r2SCAN-D4/SMD//B3LYP-D4 predicts that the aqueous cleavage of the Si-H bond of SiH-H on an edge of a ten-atom cage cut from silicon and capped with H, as on a (100) face (a cluster model of silicon) by HF (3 additional explicit H₂O, etchant at 1 mol L⁻¹, associative reaction path) (remark: this method missed its lab check; the change with temperature is unreliable) has a log10 of the Eyring rate constant per bond (s⁻¹) at 80 °C and 1 M etchant of 0.3. LC-ωPBE-D3(BJ)/SMD//B3LYP-D4 predicts that the Si-O bond-breaking step in wet etching of low-k SiCOH (modeled by the Si(CH₃)₃-OSiH₃ cluster) by aqueous NH₂O⁻ (3 additional explicit H₂O, etchant at 1 mol L⁻¹, associative reaction path) (remark: this method missed its lab check; the change with temperature is unreliable) has a log10 of the Eyring rate constant per bond (s⁻¹) at 80 °C and 1 M etchant of 1.9. LC-ωPBE-D3(BJ)/SMD//B3LYP-D4 predicts that the Si-O bond-breaking step in wet etching of SiO₂ (modeled by the Si(OH)₃-OSi(OH)₃ cluster) by liquid water (associative mechanism, in pure water, 2 extra water molecules treated explicitly) (remark: this method missed its lab check; the change with temperature is unreliable) has a log10 of the per-bond transition state theory rate in s⁻¹ at 80 °C in pure H2O of -2.1 and a log10 of the per-bond transition state theory rate in s⁻¹ at 160 °C in pure H2O of -1.3. LC-ωPBE-D3(BJ)/SMD//B3LYP-D4 predicts that the aqueous-phase hydrolysis of the Ge-O linkage by H₃O⁺ in the GeCl₂(OH)-OGeH₃ cluster representing GeO₂ (3 additional explicit H₂O, etchant at 1 mol L⁻¹, associative reaction path) (remark: this method missed its lab check; the change with temperature is unreliable) has a log10 of the Eyring rate constant per bond (s⁻¹) at 80 °C and 1 M etchant of 1.8 and a log10 of the Eyring rate constant per bond (s⁻¹) at 160 °C and 1 M etchant of 1.9. LC-ωPBE-D3(BJ)/SMD//B3LYP-D4 gives the aqueous cleavage of the Si-O bond of Si(OSiH3)2F-OSiH3 (a cluster model of SiO2) by NH2O⁻ (3 further explicit waters, etchant at 1 mol/L, associative path) (remark: this method missed its lab check; the change with temperature is unreliable) a log10 of the Eyring rate constant per bond (s⁻¹) at 80 °C and 1 M etchant of 4.2. PBE0-D3(BJ)/SMD//B3LYP-D4 predicts that H₂PO₄⁻-mediated Si–O bond scission in aqueous Si(CH₃)₃-OSi(OH)₃ (a molecular model of a silylated oxide or low-dielectric-constant film) (extra explicit H2O: 3, etchant: 1 mol/L, pathway: direct, no adduct) (remark: this method missed its lab check; the change with temperature is unreliable) has a log10 of the Eyring rate constant per bond (s⁻¹) at 80 °C and 1 M etchant of -6.3 and a log10 of the Eyring rate constant per bond (s⁻¹) at 160 °C and 1 M etchant of -4.6. LC-ωPBE-D3(BJ)/SMD//B3LYP-D4 predicts that the aqueous cleavage of the Ge-H bond of Ge(OH)3-H by water (3 further explicit waters, in pure water, associative path) (remark: this method missed its lab check; the change with temperature is unreliable; ωB97M-V's barriers for Ge and SiGe are far above those from measured etch rates) has a log10 of the per-bond transition state theory rate in s⁻¹ at 80 °C in pure H2O of -10.4 and a log10 of the per-bond transition state theory rate in s⁻¹ at 160 °C in pure H2O of -7.7. ωB97M-V/C-PCM//B3LYP-D4 predicts that the oxidation of the Ge–H bond in the SiGe cluster model Ge(SiH₃)₂(OH)–H by HO₂⁻ in water (stepwise oxidation mechanism, 3 additional explicit waters, etchant concentration 1 mol/L) (remark: this method missed its lab check; the change with temperature is unreliable; probably too high, as this functional overestimates saddles with a long O-O bond; ωB97M-V's barriers for Ge and SiGe are far above those from measured etch rates) has a log10 of the Eyring rate constant per bond (s⁻¹) at 80 °C and 1 M etchant of -5.4. r2SCAN-D4/SMD//B3LYP-D4 predicts that the aqueous cleavage of the Si-H bond of Si(OSiH3)3-H (a cluster model of silicon's native oxide) by water (helped by H3PO4) (3 further explicit waters, etchant at 1 mol/L, associative path) (remark: this method missed its lab check; the change with temperature is unreliable) has a log10 of the Eyring rate constant per bond (s⁻¹) at 80 °C and 1 M etchant of -2.2 and a log10 of the Eyring rate constant per bond (s⁻¹) at 160 °C and 1 M etchant of -1.4. PBE0-D3(BJ)/SMD//B3LYP-D4 gives the reaction of Si(OH)₃-NHSi(OH)₃ (SiN cluster model) with liquid water to break the Si-N bond (associative mechanism, in pure water, 3 extra water molecules treated explicitly) (remark: this method missed its lab check; the change with temperature is unreliable; ωB97M-V's Si-N barriers are far below those from measured etch rates) a log10 of the per-bond transition state theory rate in s⁻¹ at 80 °C in pure H2O of 1.7 and a log10 of the per-bond transition state theory rate in s⁻¹ at 160 °C in pure H2O of 1.7. r2SCAN-D4/SMD//B3LYP-D4 gives aqueous Si-O scission with HCl as the etching species (SiF₃-OSiH₃ cluster for SiO₂) (1 M pre-complexed etchant, +3 explicit H2O, associative route) (remark: this method missed its lab check; the change with temperature is unreliable) a log10(k_Eyring/s⁻¹) per bond at 80 °C with 1 mol/L pre-associated etchant of -0.3. LC-ωPBE-D3(BJ)/SMD//B3LYP-D4 gives the aqueous cleavage of the Ga-O bond of Ga(OH)2(H2O)-OZn(OH)(H2O)2 (a cluster model of an oxide of In, Ga, Zn or Sn, such as IGZO or ITO) by H2O2 (keeping its O-O bond) (3 further explicit waters, etchant at 1 mol/L, a path on which the metal first binds the new group) (remark: this method missed its lab check; the change with temperature is unreliable; the metal has fewer neighbors than in many solids, so may react far more easily than its film; the metal may hold too few waters; ωB97M-V's barriers on metals are below measured ones; forms with a further bridge, which can be much lower, were left out) a log10 of the Eyring rate constant per bond (s⁻¹) at 80 °C and 1 M etchant of 4.0. r2SCAN-D4/SMD//B3LYP-D4 gives the aqueous cleavage of the Ge-Ge bond of GeH2(GeH3)-GeH3 (a cluster model of germanium) by water (3 further explicit waters, in pure water, direct path with no adduct) (remark: this method missed its lab check; the change with temperature is unreliable; rough, as its top isn't a saddle; ωB97M-V's barriers for Ge and SiGe are far above those from measured etch rates) a log10 of the per-bond transition state theory rate in s⁻¹ at 80 °C in pure H2O of -13.5 and a log10 of the per-bond transition state theory rate in s⁻¹ at 160 °C in pure H2O of -9.9. ωB97M-V/C-PCM//B3LYP-D4 predicts that the Sn–O bond-breaking reaction of H₃PO₄ with the Sn(OH)₃-OSn(OH)₂CH₃ cluster (Sn-oxo photoresist model) in water (3 additional explicit water molecules, 1 M etchant, pathway in which the metal first binds the incoming group) (remark: this method missed its lab check; the change with temperature is unreliable; rough, as its top isn't a saddle; the metal has fewer neighbors than in many solids, so may react far more easily than its film; the metal may hold too few waters; ωB97M-V's barriers on metals are below measured ones; forms with a further bridge, which can be much lower, were left out) has a log10 of the Eyring rate constant per bond (s⁻¹) at 80 °C and 1 M etchant of 4.1 and a log10 of the Eyring rate constant per bond (s⁻¹) at 160 °C and 1 M etchant of 5.7. LC-ωPBE-D3(BJ)/SMD//B3LYP-D4 predicts that the Si-O bond-breaking step in wet etching of SiO₂ (modeled by the Si(OSiH₃)₃-OSiH₃ cluster) by liquid water (associative mechanism, in pure water, 3 extra water molecules treated explicitly) (remark: this method missed its lab check; the change with temperature is unreliable) has a log10 of the per-bond transition state theory rate in s⁻¹ at 80 °C in pure H2O of -1.7 and a log10 of the per-bond transition state theory rate in s⁻¹ at 160 °C in pure H2O of -1.0. r2SCAN-D4/SMD//B3LYP-D4 predicts that the Ge–H bond-breaking reaction of Ge(OH)₃-H with HF in water (3 additional explicit H₂O, etchant at 1 mol L⁻¹, associative reaction path) (remark: this method missed its lab check; the change with temperature is unreliable; ωB97M-V's barriers for Ge and SiGe are far above those from measured etch rates) has a log10 of the Eyring rate constant per bond (s⁻¹) at 80 °C and 1 M etchant of -3.2. PBE0-D3(BJ)/SMD//B3LYP-D4 predicts that the aqueous cleavage of the Si-O bond of Si(CH2Cl)(OH)2-OSiH3 (a cluster model of a low-k film or a silane's monolayer) by HF with H3O⁺ (1 M pre-complexed etchant, +3 explicit H2O, associative route) (remark: this method missed its lab check; the change with temperature is unreliable) has a log10(k_Eyring/s⁻¹) per bond at 80 °C with 1 mol/L pre-associated etchant of 0.5. LC-ωPBE-D3(BJ)/SMD//B3LYP-D4 predicts that the solution-phase Si-Si bond oxidation of SiH₂(SiH₃)-SiH₃ (Si cluster model, oxidizer: HOCl, solvent: water) (one-step oxidation, [etchant] = 1 M, 3 extra explicit H2O) (remark: this method missed its lab check; the change with temperature is unreliable) has a log10 of the Eyring rate constant per bond (s⁻¹) at 80 °C and 1 M etchant of -8.1. ωB97M-V/C-PCM//B3LYP-D4 gives the reaction of OH⁻ with Ge(GeH₃)(OH)₂-H (a germanium cluster model) in water that breaks the Ge–H bond (3 additional explicit H₂O, etchant at 1 mol L⁻¹, associative reaction path) (remark: this method missed its lab check; the change with temperature is unreliable; ωB97M-V's barriers for Ge and SiGe are far above those from measured etch rates) a log10 of the Eyring rate constant per bond (s⁻¹) at 80 °C and 1 M etchant of -1.1. PBE0-D3(BJ)/SMD//B3LYP-D4 predicts that the aqueous cleavage of the Si-Si bond of SiH-Si across the dimer of a nine-atom cage cut from Si(100) and capped with H (a cluster model of silicon) by F⁻ (3 further explicit waters, etchant at 1 mol/L, associative path) (remark: this method missed its lab check; the change with temperature is unreliable) has a log10 of the Eyring rate constant per bond (s⁻¹) at 80 °C and 1 M etchant of -2.5. PBE0-D3(BJ)/SMD//B3LYP-D4 gives the HF-assisted Si(OH)₃-NHSiH₃ + H2O reaction (aqueous Si–N cleavage, silicon nitride cluster model) (3 additional explicit H₂O, etchant at 1 mol L⁻¹, associative reaction path) (remark: this method missed its lab check; the change with temperature is unreliable; ωB97M-V's Si-N barriers are far below those from measured etch rates) a log10 of the Eyring rate constant per bond (s⁻¹) at 80 °C and 1 M etchant of 3.5. r2SCAN-D4/SMD//B3LYP-D4 gives the aqueous cleavage of the Si-O bond of Si(OH)3-OPO(OH)2 (a cluster model of phosphosilicate glass) by HF with H3O⁺ (3 further explicit waters, etchant at 1 mol/L, its parts already together, associative path) (remark: this method missed its lab check; the change with temperature is unreliable) a log10(k_Eyring/s⁻¹) per bond at 80 °C with 1 mol/L pre-associated etchant of 7.4. r2SCAN-D4/SMD//B3LYP-D4 gives the aqueous cleavage of the Si-O bond of Si(OH)3-OH by H2O2 (keeping its O-O bond) (3 further explicit waters, etchant at 1 mol/L, associative path) (remark: this method missed its lab check; the change with temperature is unreliable) a log10 of the Eyring rate constant per bond (s⁻¹) at 80 °C and 1 M etchant of 2.3. PBE0-D3(BJ)/SMD//B3LYP-D4 predicts that the aqueous cleavage of the Si-N bond of Si(NH2)-NH at a corner of the cage Si4(NH)6, whose other corners bear H (a cluster model of silicon nitride) by acid hydrolysis with H3O⁺ (3 additional explicit H₂O, etchant at 1 mol L⁻¹, associative reaction path) (remark: this method missed its lab check; the change with temperature is unreliable; ωB97M-V's Si-N barriers are far below those from measured etch rates) has a log10 of the Eyring rate constant per bond (s⁻¹) at 80 °C and 1 M etchant of 9.3 and a log10 of the Eyring rate constant per bond (s⁻¹) at 160 °C and 1 M etchant of 9.9.